Calculated properties

According to RPBE on r²SCAN geometries, one impact of a neutral 25 eV Ar atom on Si(111), with one H on each top Si atom, after 5.2 exchanges per nm² of H for F (incident along the normal, aimed at a point 0.1 Å from the highest Si atom, on a line that passes 0.10 Å from H 1.5 Å above the top and 0.10 Å from Si at the top, slab at 0 K, at the moment of the greatest force on the projectile) (remark: not checked against measurements; one trajectory, not a mean) has a potential energy (relative to the slab at rest and the projectile far away) of 7.58 eV.